When intermetallic AuMg4 (space group I4/mmm, no. 139) is calculated with hybrid DFT (HSE06) (remark: doubtful: it relaxed to a cell whose proportions differ from the given one's by over 8%), the formation energy is -0.24 eV per atom. We ran PET-OMat-S (machine-learned potential) on intermetallic YCu3AgZn2 (space group Fmm2, no. 42) and found that its formation energy is -0.22 eV per atom. We ran TM on Y3InSc4Te4 (yttrium indium scandium telluride) (space group I4mm, no. 107) and found that its formation energy is -0.81 eV per atom. We ran LAK on intermetallic AuAl (space group P63/mmc, no. 194) and found that its formation energy is -0.19 eV per atom. In the lab, AuAl (β) shows a formation enthalpy of -77.4 kJ/mol, or -0.401 eV/atom.